DFT results

formula & system & functional & remark & ⁹¹Zr principal hyperfine coupling constant of smallest magnitude [MHz] & intermediate-magnitude principal value of the ⁹¹Zr hyperfine tensor [MHz] & largest-magnitude principal value of the ⁹¹Zr hyperfine tensor [MHz] \\
\hline
m-zirconia & zirconium self-interstitial, charge -1, spin 1/2, about C1 symmetry, nucleus: Zr with 7 O at 2.04 to 2.34 Å, 4.19 Å from the atom with the most spin & HSE06 & hardly checked against measurements for such a metal; much of the isotropic part may be the PAW potential's error; the isotropic part is numerically unsure by about 3 MHz; the orbital term is left out, and may be large; the isotropic part lacks core polarization & -6.21 & -9.55 & -12.8 \\